Computed values

ordered Mg<sub>0.25</sub>Cd<sub>0.75</sub>O(0 1 0) surface [Amm2], film 4.3 angstroms in thickness | PET-MAD-S 1.6+D3(BJ) (machine-learned potential) | surface energy: 2.54 J/m2
CdBrI, Se<sub>Br</sub> in a sheet, biaxial ε<sub>∥</sub> = -0.8%, doping level 1 in 12 | PBEsol | calculated widest gap near the Fermi level: 2.611 eV | calculated gap between filled and empty levels: 0.000 eV